DFT results

formula, space group, system, theory, longest distance from Pb to its first shell of neighbours [Å], strain normal to the (001) plane [%]
BaHgPb, C2/m, +3% biaxial strain in the (001) plane, r²SCAN, 3.351, -1.435